Computed values

## underdense amorphous InGaZnO₄ of density 5.24 g/cm³, O atom (bonded to 2 In and 1 Ga; 2.69 Å from the defect) at an O vacancy holding two H (charge 0; as two H on metals; the missing O was bonded to 2 In and 1 Ga; nearest metals Ga at 1.8 Å, In at 2.3 Å, In at 2.4 Å, Ga at 3.2 Å and Ga at 3.4 Å)
DFT (r2SCAN) results
remark: not checked against measurements; a learned potential made the glass; with the core hole its sign may differ
initial-state O 1s binding-energy shift (relative to its element's mean in the defect-free film): 0.14 eV
initial-state O 1s binding-energy shift (relative to the same atom without the defect): 0.37 eV